Calculated properties

[OFR2] VNi5 in C2/m, +1.5% uniaxial strain along [001]: density of states within about 0.2 eV of the Fermi level = 1.036 states/eV per atom
[r²SCAN] ordered PbSi0.25Ge0.75 in P3m1, no. 156: density of states within about 0.2 eV of the Fermi level = 0.138 states/eV per atom
[PBEsol] BaPdZn2 in R-3m, no. 166: density of states within about 0.2 eV of the Fermi level = 0.608 states/eV per atom, mean Fermi velocity = 4.883 10⁵ m/s
[HSE06] Ni5Ge in C2/m, no. 12: density of states within about 0.2 eV of the Fermi level = 0.300 states/eV per atom, spin polarisation near the Fermi level = -12.67 %, largest spin moment on one atom = 0.842 μB
[HSE06] BaZnSn in P63/mmc: density of states within about 0.2 eV of the Fermi level = 0.169 states/eV per atom
[optB86b-vdW] Sn2TiTe6 in C2/m: density of states within about 0.2 eV of the Fermi level = 0.687 states/eV per atom
[HSE06] NaO2F2 in C2/m, no. 12: density of states within about 0.2 eV of the Fermi level = 0.300 states/eV per atom
[PBEsol+SOC] HfPdAgCd in F-43m: density of states within about 0.2 eV of the Fermi level = 0.612 states/eV per atom, mean Fermi velocity = 4.600 10⁵ m/s